First-principles data

At the harmonic free energies on r2SCAN+rVV10//rev-vdW-DF2 level, atomic iodine adsorbed as a layer on Co/Si-terminated CoSi2(110) (lateral cell area: 1.21 nm²) (remark: not checked against measurements; rough, and ignores reactions; a lower bound, as no denser layer was counted) shows a coverage in equilibrium with 10 Pa of I2 at 200 °C of 7.4 per nm² and a coverage in equilibrium with 10 Pa of I2 at 300 °C of 7.4 per nm².
At the harmonic free energies on r2SCAN+rVV10//rev-vdW-DF2 level, a layer of F adatoms on NiSi(010) with Ni/Si termination (lattice constants b < a < c) (lateral cell area: 1.16 nm²) (remark: not checked against measurements; rough, and ignores reactions; a lower bound, as no denser layer was counted) shows a coverage in equilibrium with 10 Pa of F2 at 200 °C of 14.7 per nm², a coverage in equilibrium with 10 Pa of F2 at 300 °C of 14.7 per nm² and a coverage in equilibrium with 10 Pa of F2 at 400 °C of 14.7 per nm².